Calculated properties

Formula	Space group	Case	Method	Remark	ΔE_sub [eV]
BCo2Ni	C2	Cu_Ni center, 1/8 substitution	DFT-HSE06	doubtful: it includes the strain energy of another functional's geometry	0.71
FeLaP2Ru	I-4m2	Zr_La center, 1/5 substitution	DFT-PBEsol	-	1.25
CoCrTi2	Fm-3m	Mn_Ti center, 1/16 substitution	MACE-MPA-0 (machine-learned potential)	-	0.18
F2LiMn3S4	P-3m1	Sn_Mn center (next to 3 F and 3 S), 1/9 substitution	DFT-HSE06	doubtful: it includes the strain energy of another functional's geometry	0.96
CuPbS3Y	Pnma	Bi_Pb center, 1/8 substitution	r²SCAN+rVV10	doubtful: it includes the strain energy of another functional's geometry	1.83
Cu2MoSe4	I-42m	W_Mo center, 1/5 substitution	SevenNet-0 (machine-learned potential)	doubtful: it includes the strain energy of another functional's geometry	0.09
smirnite (Bi2O5Te)	-	Zr_Bi center (3-fold site), 1/8 substitution	r²SCAN+D3(BJ)	-	-4.92
β-MoO4Zn	-	Mg_Zn center, 1/8 substitution	DFT-PBEsol	-	-2.98
T′-CuLa2O4	-	Te_Cu center, 1/5 substitution	PET-OMat-S (machine-learned potential)	-	0.05
CGaNb2 MAX phase	-	Ge_C center, 1/8 substitution	DFT-r2SCAN	-	4.17
Al3P2Sb	I-4m2	Hg_Al center (next to 2 P and 2 Sb), 1/15 substitution	DFT-PBEsol	-	1.16
La2Au3Cu	Pmm2	Cd substituting for Au (next to 3 Au), 1 in 12	r²SCAN+rVV10	-	0.71
Cu2HgIn2S5	P1	Zn_In center (site 1 of 2), 1/8 substitution	DFT-HSE06	doubtful: it includes the strain energy of another functional's geometry	0.60
stannite Cu2GeTe4Zn	-	Ta_Zn center, 1/4 substitution	r²SCAN+rVV10	-	2.04
C7Ta4Zr3	Cm	Hf_Zr center (site 2 of 3), 1/9 substitution	r²SCAN+SOC	doubtful: it includes the strain energy of another functional's geometry	-0.16
Sr2Pt4GaAl3	C222	La substituting for Sr, 1 in 6	DFT-HSE06	doubtful: it includes the strain energy of another functional's geometry	-0.79
LaFeSn3	I4mm	Ni substituting for Fe, 1 in 5	DFT-PBEsol	-	-0.79
C40 Si2W	-	Al_W center, 1/9 substitution	DFT-r2SCAN	-	3.06
BaGa4O7	C2/c	N_O center (site 3 of 4), 1/14 substitution	DFT-HSE06	doubtful: it includes the strain energy of another functional's geometry	4.88
Mg4STe3	Pmn21	Se_S center, 1/4 substitution	r²SCAN+D4	-	0.44
orthorhombic CaO3Ti	Pnma	Y_Ca center, 1/8 substitution	DFT-r2SCAN	-	-1.03
CdI2-type Te2Ti	-	Bi_Ti center, 1/9 substitution	DFT (LDA)	doubtful: it includes the strain energy of another functional's geometry	2.87
NbSe2IBr	P-1	S substituting for I, 1 in 6	r²SCAN+D3(BJ)	-	0.87
PtRh2Sc	P4/mmm	Ti_Sc center, 1/8 substitution	PET-MAD-S 1.6 (machine-learned potential)	-	0.08